The La–Ti complex (La_{Zr}–Ti_{Zr}) in monoclinic ZrO2 in P21/c, #14 (charge -2, spin 1/2, about C1 symmetry, nucleus: La with 7 O at 2.27 to 2.48 Å, part of the defect, 3.8 Å from the atom with the most spin) was studied in PBEsol on HSE06 geometries (remark: hardly checked against measurements for such a metal; the isotropic part lacks core polarization), where its isotropic ¹³⁹La hyperfine coupling a equals 4.81 MHz and its axial ¹³⁹La hyperfine coupling b (A∥ = a + 2b) equals 0.58 MHz. The F–Sr complex (F_{O}–Sr_{La}) in A-La2O3 (charge +1, spin 1/2, on the O site with 6 La at a mean 2.73 Å, about C1 symmetry, nucleus: La with 7 O at 2.29 to 2.82 Å, 2.82 Å from the atom with the most spin) was studied in PBEsol on HSE06 geometries (remark: a lower, rearranged state exists; the isotropic part lacks core polarization), where its isotropic ¹³⁹La hyperfine coupling a equals -18.8 MHz and its axial ¹³⁹La hyperfine coupling b (A∥ = a + 2b) equals 7.13 MHz. The C–La complex (C_{O}–La_{Hf}) in HfO2 in Pca21, #29 (charge 0, spin 1/2, on the O site with 4 Hf at a mean 2.18 Å, about C1 symmetry, nucleus: La with 7 O at 2.28 to 2.77 Å and 1 C at 2.58 Å, part of the defect, 2.58 Å from the atom with the most spin) was studied in DD-PBE0 on HSE06 geometries (remark: the electron may be partly the host's own; the isotropic part lacks core polarization), where its isotropic ¹³⁹La hyperfine coupling a equals -16.0 MHz and its axial ¹³⁹La hyperfine coupling b (A∥ = a + 2b) equals 7.48 MHz. The La–La complex (La_{Hf}–La_{Zr}) in ordered Hf0.5Zr0.5O2 in Pc, #7 (polar orthorhombic phase, Hf and Zr in alternate (001) planes, charge -1, spin 1/2, about C1 symmetry, nucleus: La with 8 O at 2.21 to 3.02 Å, part of the defect, 4.71 Å from the atom with the most spin) was studied in hybrid DFT (HSE06) (remark: this charge is never the stable one; the defect's images may have set the spin's place; the isotropic part lacks core polarization), where its isotropic ¹³⁹La hyperfine coupling a equals 28.8 MHz and its axial ¹³⁹La hyperfine coupling b (A∥ = a + 2b) equals 15.0 MHz. The La–La complex (La_{Al}–La_{Al}) in α-Al2O3 in R-3c, #167 (charge +1, spin 1/2, about C1 symmetry, nucleus: La with 10 O at 2.15 to 3.01 Å, part of the defect, 4.11 Å from the atom with the most spin) was studied in DD-PBE0 on HSE06 geometries (remark: the isotropic part lacks core polarization), where its isotropic ¹³⁹La hyperfine coupling a equals 55.5 MHz and its axial ¹³⁹La hyperfine coupling b (A∥ = a + 2b) equals 47.7 MHz.